{"compound": "CuPdAs", "space_group": "P4/nmm", "method": "r2SCAN+SOC", "computed band gap Eg [eV]": 0.0}
{"compound": "MgTiAuZn", "space_group": "F-43m", "system": "on the lattice of MgZrAuZn", "method": "MS2", "DOS within ~0.2 eV of EF [states/eV per atom]": 0.515, "mean carrier speed at the Fermi energy [10⁵ m/s]": 4.159}
{"compound": "triclinic Fe4GaZn", "space_group": "P-1, No. 2", "method": "DFT (r2SCAN)", "volume [Å³/atom]": 12}
{"compound": "orthorhombic Sc2MnRu3Si4", "space_group": "C222, No. 21", "method": "DFT (PBEsol)", "remark": "doubtful: it relaxed to a cell whose proportions differ from the given one's by over 8%", "E_f [eV atom⁻¹]": -0.7}
{"compound": "tetragonal LaYV2O8", "space_group": "I-4m2, No. 119", "system": "external pressure of 12 GPa", "method": "DFT (r2SCAN)", "unit-cell parameter a [Å]": 7.080, "c [Å]": 6.302, "theoretical density [g/cm^3]": 4.811, "average nearest-neighbor distance [Å]": 1.791, "minimum distance from La to its nearest neighbors [Å]": 2.321, "first-shell La bond distance (max.) [Å]": 2.502}
{"compound": "monoclinic ordered CaAl0.5Ga0.5SbO5", "space_group": "C2, No. 5", "method": "EV93", "remark": "doubtful", "hole effective mass (harmonic mean over directions) [m0]": 2.276}
{"compound": "tetragonal Hf3Au2", "space_group": "I4/mmm, No. 139", "method": "hybrid DFT (HSE06)", "remark": "without LO-TO splitting", "highest optical phonon frequency at Γ [cm⁻¹]": 140}
{"compound": "normal spinel Mg2SnO4", "experiment": "density 4.74 g/cm³, a = 8.6 Å (H1_1 (spinel type), diffraction)", "method": "DFT (r2SCAN)", "theoretical density [g/cm^3]": 4.888, "average nearest-neighbor distance [Å]": 2.002, "unit-cell parameter a [Å]": 8.566, "mean nearest-neighbour (NN) distance of tin for a coordination number of 4 [Å]": 1.972}
{"compound": "tetragonal Ga2SiSe", "space_group": "I-42d, No. 122", "system": "biaxially strained by +1% in the (100) plane", "method": "r2SCAN0", "computed band gap Eg [eV]": 2.5}
{"compound": "Pd2In3", "space_group": "P-3m1", "system": "+2.4% uniaxial strain along [0001], other dimensions held", "method": "DFT (PBEsol)", "remark": "doubtful", "strain energy [meV/atom]": 6.019}
{"compound": "Hf2PtS6", "space_group": "P-3m1", "system": "-1% uniaxial strain along [11-20]", "method": "rVV10", "lowest optical phonon frequency at Γ (imaginary shown as negative) [cm⁻¹]": 21.73}
{"compound": "Ruddlesden-Popper Ba2SnO4", "space_group": "I4/mmm", "method": "GW (G₀W₀@HSE06)", "computed minimum direct band gap [eV]": 5.469}
{"compound": "tetragonal SrCuPb", "space_group": "I4_1md, No. 109", "method": "PET-MAD-S 1.6 (machine-learned potential)", "volume [Å³/atom]": 28}
{"compound": "NbAl", "space_group": "Cmmm", "method": "DFT (LDA)", "volume [Å³/atom]": 16}
{"compound": "ThCr2Si2-type LaNi2As2", "system": "biaxially strained by +1.5% in the (001) plane", "method": "hybrid DFT (HSE06)", "computed band gap Eg [eV]": 0.0}
{"compound": "AuAgIn3Sn", "space_group": "Pmm2", "system": "at 3 GPa", "method": "HISS", "computed band gap Eg [eV]": 0.0}
{"compound": "orthorhombic TaIrZn", "space_group": "Imm2, No. 44", "method": "optB86b-vdW", "remark": "doubtful: it includes the strain energy of another functional's geometry", "E_f [eV atom⁻¹]": -0.3}
{"compound": "rhombohedral ordered Cd0.2Mg0.4Zn0.4Se", "space_group": "R3m, No. 160", "method": "DFT (PBEsol)", "hole effective mass (harmonic mean over directions) [m0]": 0.381}
{"compound": "orthorhombic GaInNAs", "space_group": "Pmn2_1, No. 31", "system": "biaxially strained by -3% in the (001) plane", "method": "DFT (PBEsol)", "remark": "without LO-TO splitting", "highest optical phonon frequency at Γ [cm⁻¹]": 575}
{"compound": "MgHgSn2P4", "space_group": "I-4", "method": "vdW-DF-cx", "remark": "without LO-TO splitting", "highest optical phonon frequency at Γ [cm⁻¹]": 370}
{"compound": "tetragonal NbRh2Hg", "space_group": "I4/mmm, No. 139", "system": "biaxially strained by +2% in the (001) plane", "method": "hybrid DFT (HSE06)", "computed band gap Eg [eV]": 0.0}
{"compound": "tetragonal Ti3PdAg2", "space_group": "P4/mmm, No. 123", "method": "DFT (PBEsol)", "E_f [eV atom⁻¹]": -0.2}
{"compound": "tetragonal Rb2PoI6", "space_group": "I4/m, No. 87", "method": "DFT (r2SCAN)", "volume [Å³/atom]": 46}
{"compound": "hexagonal SrCuGe", "space_group": "P6_3/mmc, No. 194", "method": "DFT (LDA)", "DOS within ~0.2 eV of EF [states/eV per atom]": 0.794}
{"compound": "tetragonal NbIr2", "space_group": "I4/mmm, No. 139", "method": "DFT (PBEsol)", "DOS within ~0.2 eV of EF [states/eV per atom]": 1.352, "mean carrier speed at the Fermi energy [10⁵ m/s]": 2.990}
{"compound": "tetragonal Rh2AgIn", "space_group": "P4/mmm, No. 123", "method": "r2SCAN+SOC", "DOS within ~0.2 eV of EF [states/eV per atom]": 0.919, "mean carrier speed at the Fermi energy [10⁵ m/s]": 3.588}
{"compound": "tetragonal Zr2GaSb3", "space_group": "P-4m2, No. 115", "system": "shear strain of +2.4% between the [100] and [001] directions", "method": "rVV10", "DOS within ~0.2 eV of EF [states/eV per atom]": 0.380}
{"compound": "orthorhombic CdTa2O6", "space_group": "Imm2, No. 44", "method": "DFT (PBEsol)", "computed minimum direct band gap [eV]": 2.753}
{"compound": "pyrochlore Ca2Ta2O7", "system": "external pressure of 7.5 GPa", "method": "DFT (r2SCAN)", "lowest optical phonon frequency at Γ (imaginary shown as negative) [cm⁻¹]": 57.18, "relative permittivity εr (electronic contribution, averaged over directions)": 4.497, "orientationally averaged refractive index in the long-wavelength limit": 2.120, "Δn (ne − no)": 0.000}
{"compound": "monoclinic Ta3NbAu", "space_group": "Cm, No. 8", "method": "MACE-MPA-0 (machine-learned potential)", "polycrystalline transverse sound velocity [km/s]": 1.804, "Debye temperature ΘD from the average sound velocity [K]": 231.3}
{"compound": "hexagonal BaCd2", "space_group": "P6/mmm, No. 191", "method": "DFT (r2SCAN)", "remark": "doubtful: it relaxed to a cell whose proportions differ from the given one's by over 8%", "DOS within ~0.2 eV of EF [states/eV per atom]": 0.872, "mean carrier speed at the Fermi energy [10⁵ m/s]": 4.541, "Voigt–Reuss–Hill shear modulus [GPa]": 9.35, "polycrystalline Young's modulus (Hill) [GPa]": 25.15, "elastic stiffness constant C11 [GPa]": 53.35, "elastic stiffness constant C12 [GPa]": 28.79}
{"compound": "trigonal Zr2SnPtTe8", "space_group": "P3m1, No. 156", "method": "TM", "DOS within ~0.4 eV of EF [states/eV per atom]": 0.340}